First-principles data

Q: What does r2SCAN+rVV10 give for the reaction GeH4 → GeH3* + H* on bare Ge(100), with buckled dimers (p(2×2)) (1.28 nm² cell)?
A: The Ge-Ge distance at the transition state (a bond that the reaction forms) is 2.94 Å, the H-Ge distance at the transition state (a bond that the reaction forms) is 1.77 Å, the Ge-H distance at the transition state (a bond that the reaction breaks) is 1.81 Å, the lower bound on the transition state's imaginary frequency is 329 cm-1 and the zero-point correction to the transition-state energy (relative to the separated reactants) is -0.05 eV.